* metal–ferroelectric–metal stack (P4mm KNbO3 (001) film, CoAl (001) electrodes with Co termination, short-circuited), 16 cation planes thick, ending in NbO2 below and KO above, CsCl-type CoAl strained to fit the film, abrupt single-domain model, polarized toward the top interface, reached by spontaneous reversal from the opposite polarity, at the interface that the polarization points toward: r2SCAN+rVV10 (remark: not checked against measurements) areal density of contacts from the film's O to the electrode's Co 6.3 per nm², shortest length of contacts from the film's O to the electrode's Co 1.94 Å, mean length of contacts from the film's O to the electrode's Co 1.94 Å, areal density of contacts from the film's K to the electrode's Co 31.7 per nm², shortest length of contacts from the film's K to the electrode's Co 2.38 Å, mean length of contacts from the film's K to the electrode's Co 3.30 Å